First-principles data

Pt5Mn (space group Cmmm, No. 65)
functional: MS-B86bl
remark: doubtful: it includes the strain energy of another functional's geometry
E_form: -0.32 eV per atom